Calculated properties

| Formula | Case | Functional | Remark | Result |
|---|---|---|---|---|
| CH2NC* + O* → CHNC* + OH* step on the (0001) surface of Co | - | optB88-vdW//rev-vdW-DF2 | not checked against measurements | reaction energy at infinite separation of the adsorbed species 0.40 eV |
| an isolated pair of neutral F and Hf atoms | lowest electronic state found, head-on collision, by centre-of-mass energy | scalar-relativistic LDA | not checked against measurements | internuclear separation at closest approach for E = 300 eV 0.688 Å; internuclear separation at closest approach for E = 1000 eV 0.4894 Å; internuclear separation at closest approach for E = 3000 eV 0.335 Å |